Relaxed structures from a DFT study of the reaction SiH4* → SiH3* + H* on Si-terminated NbSi2(10-12) precovered with 3.9 N(CH3)2 per nm²

They can include metastable forms and reference structures, such as a clean host or a free molecule. Learned potentials proposed many of the starting structures, and made any amorphous part.

A slab (C12H36N6Nb27Si60), relaxed in rev-vdW-DF2 with the first 45 atoms held:
141
Lattice="14.3393 0 0 -4.658 10.7008 0 0 0 25" pbc="T T F"
Si 10.837 1.617 6
Si 6.56 2.243 6.037
Si -0.275 5.184 6
Si 9.787 5.81 6.037
Si 2.952 8.751 6
Si -1.325 9.377 6.037
Si 13.782 0.504 6.487
Si 2.67 4.071 6.487
Si 5.897 7.638 6.487
Nb 8.364 0.541 6.881
Si 4.105 1.081 6.863
Nb 11.592 4.108 6.881
Si 7.332 4.648 6.863
Nb 0.479 7.674 6.881
Si 10.559 8.215 6.863
Nb 0.284 2.986 7.313
Nb 3.511 6.553 7.313
Nb 6.738 10.12 7.313
Nb 1.702 0.082 7.744
Nb 4.929 3.648 7.744
Nb 8.156 7.215 7.744
Si 9.119 3.031 7.763
Si -1.993 6.598 7.763
Si 1.234 10.165 7.763
Si 12.238 1.901 8.138
Si 1.126 5.468 8.138
Si 4.353 9.035 8.138
Si 6.803 2.023 8.588
Si 2.526 2.649 8.626
Si 10.03 5.59 8.588
Si 5.753 6.216 8.626
Si -1.082 9.157 8.588
Si 8.981 9.783 8.626
Si 9.748 0.911 9.076
Si -1.364 4.478 9.076
Si 1.863 8.045 9.076
Nb 4.331 0.947 9.47
Si 0.071 1.487 9.451
Nb 7.558 4.514 9.47
Si 3.298 5.054 9.451
Nb 10.785 8.081 9.47
Si 6.525 8.621 9.451
Nb 10.589 3.393 9.901
Nb -0.523 6.96 9.901
Nb 2.704 10.526 9.901
Nb 12.003 0.505 10.302
Si 5.083 3.435 10.317
Nb 0.902 4.065 10.296
Si 8.312 7.01 10.309
Nb 4.121 7.633 10.286
Si -2.786 10.573 10.341
Si 8.225 2.27 10.729
Si 11.454 5.868 10.707
Si 0.333 9.438 10.724
Si 12.84 3.097 11.188
Si 1.71 6.63 11.196
Si 9.175 9.584 11.209
Si 4.954 10.201 11.171
Si 2.697 2.418 11.29
Si 5.931 6.01 11.267
Si 8.963 4.948 11.631
Si -2.139 8.489 11.714
Si 5.711 1.331 11.802
Nb 0.269 1.396 12.028
Nb 3.515 4.957 12.019
Nb 6.772 8.506 12.007
Si 2.633 8.971 12.144
Si 10.418 1.913 12.192
Si -0.689 5.474 12.196
Nb 6.603 3.791 12.36
Nb 9.785 7.379 12.401
Nb 3.387 0.197 12.471
Nb 11.197 4.439 12.826
Si 12.227 0.332 12.886
Nb 8.039 0.893 12.949
Si 1.12 3.98 12.902
Si 4.455 7.459 12.883
Nb 0.145 7.965 12.923
Si 4.194 2.755 13.193
Si 7.474 6.167 13.199
Si -3.777 9.808 13.172
Si -2.306 6.811 13.517
Si 1.181 10.247 13.547
Si 8.883 3.362 13.617
Si 12.974 2.688 13.813
Si 5.335 9.99 13.768
Si 2.252 6.597 13.89
N 3.548 1.612 14.508
H 1.451 2.006 14.494
N -1.228 7.454 14.843
N 8.618 2.235 15.032
H 4.473 5.131 14.986
H -1.939 9.449 15.008
H 5.529 1.211 15.186
C 2.274 1.869 15.2
H 7.639 8.913 15.218
H 13.903 0.273 15.278
H 10.663 1.711 15.268
H 6.666 3.001 15.31
H -0.486 5.5 15.251
N 5.631 9.524 15.432
N 13.146 2.234 15.509
N 2.81 6.305 15.541
C 4.52 1.36 15.589
C -1.679 8.6 15.652
H 2.042 0.998 15.836
H 2.338 2.768 15.844
C -0.945 6.347 15.779
H 6.546 7.634 15.799
C 9.79 1.967 15.878
C 7.512 2.638 15.909
C 3.92 5.437 15.885
C 6.763 8.723 15.855
H 3.627 9.941 15.938
C 13.545 0.954 16.063
H 12.199 3.996 16.145
H 4.232 0.457 16.152
H 4.548 2.216 16.289
H -1.884 6.016 16.258
H -2.561 8.331 16.265
H -0.857 8.906 16.323
C 4.486 9.36 16.311
H 3.576 4.519 16.406
H 4.181 8.302 16.354
H 7.187 1.786 16.53
H 10.023 2.869 16.473
H 1.483 7.653 16.453
H 12.689 0.473 16.575
H 9.583 1.14 16.572
C 12.795 3.173 16.559
H 7.834 3.458 16.582
H 4.625 5.956 16.566
H -0.272 6.693 16.568
C 2.154 6.826 16.724
H 0.013 1.076 16.811
H 7.028 8.961 16.904
H -0.645 3.596 17.053
H 12.194 2.673 17.341
H 1.58 6.045 17.263
H 4.728 9.691 17.34
H 2.902 7.216 17.438
